[HSE06-D3(BJ)//r2SCAN+rVV10] (101) face of α-cristobalite (SiO2) bearing 4.9 single silanols (≡Si–OH) per square nanometre, reaction O-SiH(NMe2)2* + MeOH → O-SiH(NMe2)(OMe)* + HNMe2 (co-reactant's ligand exchange; following O-H* + SiH(NMe2)3 → O-SiH(NMe2)2* + HNMe2; the grafted Si is bonded to one O of the surface), lateral cell size 1.63 nm² (remark: r2SCAN+rVV10 missed its lab check on barriers): activation barrier (from the adsorbed state) = 0.97 eV, transition-state energy (relative to the separated reactants) = 0.19 eV, reverse barrier (from the adsorbed products) = 0.99 eV
[HSE06-D3(BJ)//r2SCAN+rVV10] β-Si3N4(0001) (θ_F = 6.0 nm⁻², θ_NH = 6.0 nm⁻²), ligand transfer F* + AlCl3 → Cl* + AlFCl2, which hands Cl to a top Si atom (originally bonded to 3 N and 1 F), A = 1.50 nm² per surface cell (remark: r2SCAN+rVV10 missed its lab check on barriers; a higher saddle may lie on the way; the saddle covers only part of the step; the saddle may be that of another motion): activation barrier (from the adsorbed state) = 0.98 eV, transition-state energy (relative to the separated reactants) = -0.15 eV, reverse barrier (from the adsorbed products) = 0.67 eV, overall barrier (largest rise from any state to a later one, desorption included) = 1.46 eV
[rev-vdW-DF2//r2SCAN+rVV10] Ge(001)-(2×1) with no spectator adsorbates around the reaction site, reaction B(C2H5)2* → BC2H5* + H* + C2H4(g) (β-hydride elimination; the group's β H atom goes to a surface Ge atom that is three or more bonds from its site) at the two atoms of one dimer (Ge-B(C2H5)2 and Ge-H), lateral cell area of 2.56 nm² (remark: not checked against measurements; a spin crossing wasn't calculated; its electronic state is in doubt; the saddle covers only part of the step): activation barrier = 1.78 eV, reverse barrier (from the adsorbed products) = 0.19 eV